{"formula": "interstitial B at the (211) twin boundary in C11b MoSi2", "case": "solute concentration at the boundary of 1 atom/0.85 nm²", "xc": "r2SCAN", "remark": "not checked against measurements", "ΔW_sep per solute atom (Rice-Wang), solute at the most stable site of either fracture surface, negative for embrittlement [eV]": -1.16, "change in work of separation per unit area (solute at its most stable site on either fracture surface) [J m-2]": -0.22, "free-surface segregation energy ΔE_seg^FS in MoSi2, relative to the solute on an interstitial bulk site, for the most stable site on either fracture surface (negative = segregation favored) [eV]": -2.38}
{"formula": "grain-boundary Ti in fcc Al, S11 (113)[1-10] symmetric tilt boundary", "case": "solute concentration at the boundary of 1 atom/0.93 nm²", "xc": "PBEsol", "remark": "only its sign in r2SCAN was checked against measurements; may depend on the cell's size", "ΔW_sep per solute atom (Rice-Wang), solute at the most stable site of either fracture surface, negative for embrittlement [eV]": 0.06}
{"formula": "Cl at the Σ9 (114)[1-10] symmetric tilt grain boundary in fcc Cu", "case": "one solute atom per 1.08 nm²", "xc": "r2SCAN", "remark": "only its sign was checked against measurements", "free-surface minus interface segregation energy per solute atom (Rice-Wang, negative = embrittling), with the solute at its as-cleaved surface site [eV]": -2.47, "work of separation with solute minus that without, per area (solute not moved to another surface site after cleavage) [J m-2]": -0.36}
{"formula": "Ni at the Σ5 symmetric tilt grain boundary on the (310) plane with [001] tilt axis in fcc Ag", "case": "solute concentration at the boundary of 1 atom/1.07 nm²", "xc": "r2SCAN", "remark": "only its sign was checked against measurements", "free-surface minus interface segregation energy per solute atom (Rice-Wang, negative = embrittling), with the solute at its as-cleaved surface site [eV]": 0.66, "work of separation with solute minus that without, per area (solute not moved to another surface site after cleavage) [J m-2]": 0.10}
{"formula": "palladium at the sigma-3 (110) CSL twist boundary of body-centred cubic Mo", "case": "solute concentration at the boundary of 1 atom/0.84 nm²", "xc": "r2SCAN", "remark": "only its sign was checked against measurements", "free-surface minus interface segregation energy per solute atom (Rice-Wang, negative = embrittling), with the solute at its as-cleaved surface site [eV]": -0.76, "work of separation with solute minus that without, per area (solute not moved to another surface site after cleavage) [J m-2]": -0.14}
{"formula": "Sn at the Mo/TiN coincidence phase boundary, (110) plane of Mo against the Ti-terminated (111) plane of TiN", "case": "solute coverage 1 atom per 0.98 nm², 14:13 coincidence cell, 0.8° rotation, TiN strained 0.2% and -2.7%", "xc": "RPBE", "remark": "the same calculation in r2SCAN missed its lab check; an idealized interface, with no sites tried inside the TiN", "Rice-Wang ΔW_sep per solute, solute retained on the cleaved Mo surface (< 0 embrittling) [eV]": -1.60}
{"formula": "Sb substituting for Si at the (101) twin boundary in C54 TiSi2", "case": "one solute atom per 0.80 nm², with a the shortest axis and c the longest", "xc": "r2SCAN", "remark": "not checked against measurements; the host has moments that may be an artifact", "free-surface minus interface segregation energy per solute atom (Rice-Wang, negative = embrittling), with the solute at its as-cleaved surface site [eV]": -1.91, "work of separation with solute minus that without, per area (solute not moved to another surface site after cleavage) [J m-2]": -0.38, "free surface segregation energy E_seg (bulk TiSi2 substitutional reference, solute not moved from its as-cleaved site, exothermic negative) [eV]": -1.60}
{"formula": "substitutional Cl on the Al site at the Al3Sc(111)/Ti(0001) coincidence interface", "case": "one solute atom per 0.87 nm², with Ti strained -1.6% and -1.6% to fit a 1:4 surface-cell match at 0° rotation", "xc": "r2SCAN", "remark": "this method missed its lab check; an idealized interface, with no sites tried inside the Ti; the conductor would break within itself first", "Rice-Wang change in work of separation per solute atom, solute on the Al3Sc fracture surface (negative if embrittling) [eV]": -2.06, "change in Griffith work of interfacial separation due to the solute, per unit area, solute on the Al3Sc free surface after cleavage [J m-2]": -0.38}
{"formula": "phosphorus substituting for aluminum at the Σ7 (321)[-111] symmetric tilt grain boundary in CsCl-type RuAl", "case": "solute concentration at the boundary of 1 atom/1.00 nm²", "xc": "RPBE", "remark": "not checked against measurements", "ΔW_sep per solute atom (Rice-Wang), solute at the most stable site of either fracture surface, negative for embrittlement [eV]": -0.31}
{"formula": "O at the coincidence-site-lattice interface Ru(0001)/β-Si3N4(0001)", "case": "solute coverage 1 atom per 1.58 nm², 25:3 coincidence cell, 30° rotation, Si3N4 strained 2.6% and 2.6%", "xc": "r2SCAN", "remark": "this method missed its lab check; an idealized interface, with no sites tried inside the Si3N4; includes a transfer of charge that parted faces wouldn't have", "Rice-Wang change in work of separation per solute atom, solute on the Si3N4 fracture surface (negative if embrittling) [eV]": 1.43, "change in Griffith work of interfacial separation due to the solute, per unit area, solute on the Si3N4 free surface after cleavage [J m-2]": 0.14}
{"formula": "interstitial C at the coincidence interface of Si-terminated NiSi2(111) with Ta-terminated WC-type TaN(0001)", "case": "one solute atom per 0.88 nm², matched at 7:12 surface cells, rotated by 10.9°, TaN strained by -1% and -1%", "xc": "PBEsol", "remark": "the same calculation in r2SCAN missed its lab check; an idealized interface, with no sites tried inside the TaN; the conductor would break within itself first", "Rice-Wang change in work of separation per solute atom, solute on the NiSi2 fracture surface (negative if embrittling) [eV]": 1.46}
{"formula": "S solute at the CSL-matched Mo(110)‖Ru(0001) interface", "case": "one solute atom per 1.05 nm², with Ru strained 3% and 0.9% to fit a 15:16 surface-cell match at 24.7° rotation", "xc": "r2SCAN", "remark": "this method missed its lab check; an idealized interface, with no sites tried inside the Ru", "Rice-Wang ΔW_sep per solute, solute retained on the cleaved Mo surface (< 0 embrittling) [eV]": -3.22, "work of separation with solute minus that without, per area (solute on the Mo side of the fracture) [J m-2]": -0.49}
{"formula": "Cu substituting for Sc at the coincidence interface of Al3Sc(111) with two sheets of graphene", "case": "a single solute atom per 0.87 nm², 3:16 in-plane cell ratio, misoriented by 30°, graphene strained 1.8%/1.8%", "xc": "r2SCAN+rVV10", "remark": "the same calculation in r2SCAN missed its lab check; an idealized interface, with no sites tried inside the graphene", "Rice-Wang change in work of separation per solute atom, solute on the Al3Sc fracture surface (negative if embrittling) [eV]": 0.01, "change in Griffith work of interfacial separation due to the solute, per unit area, solute on the Al3Sc free surface after cleavage [J m-2]": 0.00}
{"formula": "B on an interfacial Si site (coincidence interface, Si-terminated CoSi2(111) / N-terminated WC-type TaN(0001))", "case": "solute coverage 1 atom per 0.86 nm², 7:12 coincidence cell, 10.9° rotation, TaN strained -2.2% and -2.2%", "xc": "r2SCAN", "remark": "this method missed its lab check; an idealized interface, with no sites tried inside the TaN; a lower structure may exist; the clean interface may be only metastable; the conductor would break within itself first; the fracture surfaces are metastable", "Rice-Wang change in work of separation per solute atom, solute on the TaN fracture surface (negative if embrittling) [eV]": -1.14, "change in Griffith work of interfacial separation due to the solute, per unit area, solute on the TaN free surface after cleavage [J m-2]": -0.21}
{"formula": "Sb substituting for Si at the (211) twin boundary in C11b WSi2", "case": "one solute atom per 0.85 nm²", "xc": "PBEsol", "remark": "not checked against measurements", "ΔW_sep per solute atom (Rice-Wang), solute at the most stable site of either fracture surface, negative for embrittlement [eV]": -1.98}
{"formula": "interstitial N at the coincidence interface of Si-terminated CoSi2(111) with two sheets of graphene", "case": "a single solute atom per 1.10 nm², 3:7 in-plane cell ratio, misoriented by 10.9°, graphene strained 0.1%/0.1%", "xc": "r2SCAN+rVV10", "remark": "the same calculation in r2SCAN missed its lab check; an idealized interface, with no sites tried inside the graphene", "Rice-Wang change in work of separation per solute atom, solute on the CoSi2 fracture surface (negative if embrittling) [eV]": 0.03, "change in Griffith work of interfacial separation due to the solute, per unit area, solute on the CoSi2 free surface after cleavage [J m-2]": 0.00}
{"formula": "Si at the coincidence interface of Rh(111) with Si-terminated 3C-SiC(111)", "case": "solute coverage 1 atom per 0.75 nm², 4:3 coincidence cell, 30° rotation, SiC strained 0.7% and 0.7%", "xc": "PBEsol", "remark": "the same calculation in r2SCAN missed its lab check; an idealized interface, with no sites tried inside the SiC; the conductor would break within itself first; includes a transfer of charge that parted faces wouldn't have", "Rice-Wang change in work of separation per solute atom, solute on the SiC fracture surface (negative if embrittling) [eV]": 0.13}
{"formula": "Zn at the Rh/β-Si3N4 coincidence phase boundary, (111) plane of Rh against (0001) plane of β-Si3N4", "case": "solute coverage 1 atom per 1.56 nm², 25:3 coincidence cell, 30° rotation, Si3N4 strained 2% and 2%", "xc": "r2SCAN", "remark": "this method missed its lab check; an idealized interface, with no sites tried inside the Si3N4; the host has moments that may be an artifact; includes a transfer of charge that parted faces wouldn't have", "Rice-Wang change in work of separation per solute atom, solute on the Si3N4 fracture surface (negative if embrittling) [eV]": 0.96, "change in Griffith work of interfacial separation due to the solute, per unit area, solute on the Si3N4 free surface after cleavage [J m-2]": 0.10}
{"formula": "Pb at the fcc Au Σ9 (221)[1-10] symmetric tilt GB", "case": "solute concentration at the boundary of 1 atom/0.77 nm²", "xc": "RPBE", "remark": "only its sign in r2SCAN was checked against measurements", "ΔW_sep per solute atom (Rice-Wang), solute at the most stable site of either fracture surface, negative for embrittlement [eV]": -0.72}
{"formula": "F at the fcc Rh Σ9 (221)[1-10] symmetric tilt GB", "case": "solute concentration at the boundary of 1 atom/0.87 nm²", "xc": "RPBE", "remark": "only its sign in r2SCAN was checked against measurements", "ΔW_sep per solute atom (Rice-Wang), solute at the most stable site of either fracture surface, negative for embrittlement [eV]": -2.85}
{"formula": "As substituting for Si at the coincidence interface of C54 TiSi2(001) with two sheets of graphene", "case": "one solute atom per 0.59 nm², matched at 1:4 surface cells, rotated by 0.1°, graphene strained by -2.8% and -3.4%, with a the shortest axis and c the longest", "xc": "RPBE+D4", "remark": "the same calculation in r2SCAN missed its lab check; an idealized interface, with no sites tried inside the graphene", "Rice-Wang change in work of separation per solute atom, solute on the TiSi2 fracture surface (negative if embrittling) [eV]": 0.15}
{"formula": "S substituting for Si at the coincidence interface of tetragonal MoSi2(110) with N-terminated TiN(111)", "case": "solute coverage 1 atom per 0.71 nm², 4:9 coincidence cell, 0.1° rotation, TiN strained 0.9% and 0.6%", "xc": "r2SCAN", "remark": "this method missed its lab check; an idealized interface, with no sites tried inside the TiN; the fracture surfaces are metastable", "Rice-Wang change in work of separation per solute atom, solute on the MoSi2 fracture surface (negative if embrittling) [eV]": -2.28, "change in Griffith work of interfacial separation due to the solute, per unit area, solute on the MoSi2 free surface after cleavage [J m-2]": -0.52}
{"formula": "Al-site Cl at the symmetric tilt grain boundary with (112) boundary plane and [1-10] tilt axis in θ-CuAl2", "case": "solute concentration at the boundary of 1 atom/0.83 nm²", "xc": "r2SCAN", "remark": "not checked against measurements; the fracture surfaces are metastable", "ΔW_sep per solute atom (Rice-Wang), solute at the most stable site of either fracture surface, negative for embrittlement [eV]": -2.86, "change in work of separation per unit area (solute at its most stable site on either fracture surface) [J m-2]": -0.55, "fracture-surface segregation energy, lowest over the sites of both surfaces, relative to substitutional solute in bulk CuAl2 (negative = attractive) [eV]": -3.73}
{"formula": "Cl in place of Co at the Σ3 (112)[1-10] symmetric tilt boundary of CaF2-structure CoSi2", "case": "solute concentration at the boundary of 1 atom/1.04 nm²", "xc": "r2SCAN", "remark": "not checked against measurements; the fracture surfaces are metastable; the host has moments that may be an artifact", "ΔW_sep per solute atom (Rice-Wang), solute at the most stable site of either fracture surface, negative for embrittlement [eV]": -5.16, "change in work of separation per unit area (solute at its most stable site on either fracture surface) [J m-2]": -0.80, "fracture-surface segregation energy, lowest over the sites of both surfaces, relative to substitutional solute in bulk CoSi2 (negative = attractive) [eV]": -5.69}